Simulation summary

| formula | space group | functional | mean Bader basin volume V_Bader of Zn [Å³] | mean Bader basin volume V_Bader of Mn [Å³] | mean Bader basin volume V_Bader of Si [Å³] | mean Bader basin volume V_Bader of O [Å³] |
|---|---|---|---|---|---|---|
| ZnMnSiO5 | P-1, No. 2 | r2SCAN+U | 10.1 | 6.5 | 2.8 | 12.6 |